DFT results

GaAl2P3 [P3m1], (11-20) surface, 5.8 Å film by PET-MAD-S 1.6+D3(BJ) (machine-learned potential) → γ_surf 1.17 J/m2